Simulation summary

RaSr4Cl10 in R-3m by r2SCAN + spin-orbit coupling -> valence-band spin splitting 0.00 meV, coefficient α of the SOC-induced valence-band spin splitting 0.00 eV Å, magnitude of the conduction-band spin splitting 0.00 meV, conduction-band spin-splitting coefficient α 0.00 eV Å
monoclinic Fe3NiAs8 in P2/m by r²SCAN -> density of states at the Fermi level 0.22 per eV per atom